DFT results

| Compound | Symmetry | Method | Result |
|---|---|---|---|
| Zr6RuSi2 | P-62m | r2SCAN meta-GGA | interband ε2 at 0.5 eV 93; interband ε2 at 0.75 eV 60; interband ε2 at 1 eV 41; interband ε2 at 1.25 eV 29; interband ε2 at 1.5 eV 26; interband ε2 at 2 eV 18 |
| YbAc2Mg | Fm-3m | r2SCAN meta-GGA | interband ε2 at 3 eV 10; interband ε2 at 5 eV 2.4 |
| Zr6O | P-31m | r2SCAN meta-GGA | interband ε2 at 3 eV 15; interband ε2 at 5 eV 8.1 |
| Y2ScNiCu2Al3 | Amm2 | r2SCAN meta-GGA | interband ε2 at 3 eV 12; interband ε2 at 5 eV 7.2 |